Simulation summary

| compound | case | method | remark | result |
|---|---|---|---|---|
| α-cristobalite SiO2(101) with 4.9 single silanols per nm² | etch step (*O)SiF(CH3)2 + HF(g) + NH3(g) → *OH + NH3(g) + SiF2(CH3)2(g) (HF breaking the last Si-O back bond, with NH3 as the proton's relay), 1.63 nm² cell | r2SCAN+rVV10 | this method missed its lab check on barriers; a barrierless path may exist; a higher saddle may lie on the way; a proton is already shared or passed in the adsorbed state | activation energy Ea with respect to the adsorbed reactant state 0.97 eV; max(E_later − E_earlier) over all pairs of states on the reaction pathway, desorption included 1.80 eV |
| H-terminated Ge(111) (one H per surface Ge atom) | etch step (*Ge)GeH3 + HCl(g) → *GeH + GeH3Cl(g) (HCl breaking the last Ge-Ge back bond), 1.25 nm² cell | rev-vdW-DF2//r2SCAN+rVV10 | r2SCAN+rVV10 missed its lab check on barriers | activation energy Ea with respect to the adsorbed reactant state 1.43 eV; E(TS) − E(separated reactants) 1.31 eV; reverse barrier height measured from the adsorbed product state 1.54 eV; max(E_later − E_earlier) over all pairs of states on the reaction pathway, desorption included 1.43 eV |
| OH/H-terminated Si0.5Ge0.5(100) (OH on Si and H on Ge in each dimer, alternating sides of the row) | etch step (*GeH)(*Si)2Si(OH) + HF(g) + HF(g) → (*Si)2SiF(OH) + *GeH2 + HF(g) (HF breaking the Si-Ge dimer bond, with a second HF as the proton's relay), at the Si that starts bonded to O at 1.66, Si at 2.35, Si at 2.36 and Ge at 2.47 Å, whose 2.47 Å bond breaks, 1.22 nm² cell | r2SCAN+rVV10 | this method missed its lab check on barriers; a higher saddle may lie on the way; one random arrangement of the alloy | activation energy Ea with respect to the adsorbed reactant state 1.55 eV; E(TS) − E(separated reactants) 0.09 eV; reverse barrier height measured from the adsorbed product state 2.07 eV |
| bare InAs(110) | etch step *InCl + Cl2(g) → *InCl-Cl + Cl (on 1 As), where Cl is shared with In (Cl2 splitting its Cl-Cl bond; once the site has reacted with 1 Cl2), 1.57 nm² cell | RPBE//r2SCAN+rVV10 | not checked against measurements; a barrierless path may exist; a higher saddle may lie on the way; a lower path may exist; the saddle covers only a later part of the step | activation barrier relative to the initial state 0.49 eV; energy of the transition state relative to the isolated reactants -1.47 eV |
| Si(100)-(2×1):F with one F on each dimer atom | etch step F(g) → F (on the site's own Sn), with none of the surface's bonds parted (the first reaction of F• near the Sn-Si back bond of (*Si)2SnF2; once the site has reacted with 1 F2; Sn in place of the reacting Si atom), 1.18 nm² cell | HSE06-D3(BJ)//r2SCAN+rVV10 | this method missed its lab check on barriers; a barrierless path may exist; another bond may react more easily; its electronic state is in doubt; semilocal DFT tends to lower or remove radicals' barriers; the etchant has already bound at the start; the saddle may be that of another motion | activation barrier relative to the initial state 0.09 eV; energy of the transition state relative to the isolated reactants -2.54 eV |
| ScF3(100) (5-fold-coordinated site) | ligand transfer F* + SiCl3(CH3) → Cl* + SiFCl2(CH3), which hands Cl to a top Sc atom (originally bonded to 5 F), 1.62 nm² cell | ωB97M-V//r2SCAN+rVV10 | r2SCAN+rVV10 missed its lab check on barriers; the barrier may be largely the molecule's release from another site | energy barrier from the adsorbed state 0.27 eV; energy of the transition state relative to the isolated reactants -0.55 eV; Ea,rev (from the adsorbed products) 0.48 eV |
| anatase TiO2(001) ALD starting surface with 4.7 terminal hydroxyls (OH) per nm² | reaction O-H* + Ti(C5Me5)(OMe)3 → O-Ti(C5Me5)(OMe)2* + MeOH (first ligand exchange), 1.28 nm² cell | rev-vdW-DF2//r2SCAN+rVV10 | r2SCAN+rVV10 missed its lab check on barriers; a lower path may exist | energy barrier measured from the adsorbed state 0.51 eV; apparent activation energy (TS relative to the separated reactants) -0.72 eV; activation energy of the reverse reaction starting from the adsorbed products 0.13 eV; max(Ej − Ei) over all states i and later states j of the reaction path, including the desorbed state 0.85 eV |
| otherwise clean 2×2 reconstruction of the InP(111)A face | reaction H2(g) + Cl* → H* + HCl(g) (exchange with a surface group; the molecule's H atom bonds to the surface group's Cl atom, and the rest of the molecule stays on the surface) at a surface In atom, a neighbouring P bears H, 1.80 nm² cell | ωB97M-V//r2SCAN+rVV10 | not checked against measurements; the products lie above the transition state; the saddle covers only part of the step | activation barrier from the start of the path 0.44 eV; apparent activation energy (TS relative to the separated reactants) 0.34 eV; max(Ej − Ei) over all states i and later states j of the reaction path, including the desorbed state 1.39 eV |
| HfF4(-111) slab | ligand transfer F* + Hacac → acac* + HF, which hands acac to a top Hf atom (originally bonded to 6 F), 1.78 nm² cell | r2SCAN+rVV10 | this method missed its lab check on barriers | energy barrier from the adsorbed state 0.89 eV; energy of the transition state relative to the isolated reactants -0.86 eV; Ea,rev (from the adsorbed products) 0.56 eV |
| H-covered 4H-SiC(000-1) with bilayer steps, apart from the reacting sites | reaction BH2* → BH* + H* (decomposition of an adsorbed fragment; the group's H moves to a surface Si atom that is two bonds from its site) at two neighbouring atoms of a step's edge (Si-BH2 and bare Si), 2.62 nm² cell | ωB97M-V//r2SCAN+rVV10 | r2SCAN+rVV10 missed its lab check on barriers; a higher saddle may lie on the way | energy barrier 0.65 eV; ΔE‡_rev 0.26 eV |
| β-Si3N4(0001) with 6.0 NH2 and 6.0 NH per nm² | etch step (*N)SiF3 + H(g) → *N• + SiHF3(g) (H• breaking the last Si-N back bond, from the Si side; once the site has reacted with 2 HF), 1.50 nm² cell | HSE06-D3(BJ)//r2SCAN+rVV10 with a ωB97M-V cluster correction | r2SCAN+rVV10 missed its lab check on barriers; a lower path may exist; any barrier to the etchant's arrival is left out; semilocal DFT tends to lower or remove radicals' barriers; the saddle covers only a later part of the step | activation energy Ea with respect to the adsorbed reactant state 0.90 eV; E(TS) − E(separated reactants) 0.94 eV; max(E_later − E_earlier) over all pairs of states on the reaction pathway, desorption included 0.94 eV |
| (110) surface of GaP, otherwise clean | reaction Ga(CH3)2* → GaCH3* + CH3* (decomposition of an adsorbed fragment; the group's CH3 moves to a surface Ga atom that is bonded to its site, and its Ga atom bonds to a surface Ga atom that is bonded to its site) at two bonded surface atoms (Ga-CH3 and P-Ga(CH3)2), 1.25 nm² cell | RPBE//r2SCAN+rVV10 | r2SCAN+rVV10 missed its lab check on barriers | energy barrier 0.48 eV; barrier ΔE‡ to the back reaction 0.34 eV |
| TiN(100) clean surface | reaction WF5* → WF4* + F* (further dissociation; following WF6 → WF5* + F*; the grafted W is bonded to one N of the surface), 1.16 nm² cell | RPBE//r2SCAN+rVV10 | not checked against measurements; its electronic state is in doubt | energy barrier 1.29 eV; ΔE‡_rev 0.88 eV |
| InSb (110) surface, otherwise clean | reaction H2(g) + CH3* → H* + CH4(g) (exchange with a surface group; the molecule's H atom bonds to the surface group's C atom, and the rest of the molecule stays on the surface) at a surface In atom, a neighbouring Sb bears H, 1.80 nm² cell | RPBE//r2SCAN+rVV10 | not checked against measurements | energy barrier measured from the adsorbed state 1.45 eV; apparent activation energy (TS relative to the separated reactants) 1.49 eV; activation energy of the reverse reaction starting from the adsorbed products 1.69 eV; max(Ej − Ei) over all states i and later states j of the reaction path, including the desorbed state 1.49 eV |
| Cl-covered GaN(0001) having three Cl atoms for each four uppermost Ga | ligand transfer Cl* + H(Me2amd) → Me2amd* + HCl (Me2amd = N,N'-dimethylacetamidinate), which hands Me2amd to a top Ga atom (originally bonded to 3 N and 2 Cl), 1.05 nm² cell | HSE06-D3(BJ)//r2SCAN+rVV10 | r2SCAN+rVV10 missed its lab check on barriers; a higher saddle may lie on the way; a lower path may exist; the polar slab has an unscreened field; the saddle may be that of another motion | energy barrier from the adsorbed state 1.55 eV; energy of the transition state relative to the isolated reactants 1.05 eV; reverse reaction barrier with an intermediate as the initial state 1.00 eV |
| MgF2(110) | ligand transfer F* + Al(CH3)3 → CH3* + AlF(CH3)2, which hands CH3 to a top Mg atom (originally bonded to 5 F; already with 1 CH3 in place of as many F), 1.58 nm² cell | rev-vdW-DF2//r2SCAN+rVV10 | r2SCAN+rVV10 missed its lab check on barriers; no saddle was found; the barrier may be largely the molecule's release from another site; the product has a lower form | energy barrier from the adsorbed state 3.08 eV |